When C₃ScW₂ [P6₃/mmc, hexagonal] is calculated with PBEsol, the heat of formation is -0.2 eV/atom.

When AlCd₂CuTe₄ [I4̄2m, tetragonal] is calculated with r2SCAN+rVV10, the heat of formation is -0.4 eV/atom.

When VMn5Al2Si10 [P2] is calculated with r²SCAN, the calculated density is 5.14 g/cc, the decomposition energy (negative if stable) is 54 meV/atom, the cohesive energy is 4.40 eV/atom and the total density of states (TDOS) at EF is 0.18 per eV per atom.

We ran r2SCAN+rVV10 on rosiaite (lead metaantimonate) and found that its heat of formation is -1.6 eV/atom.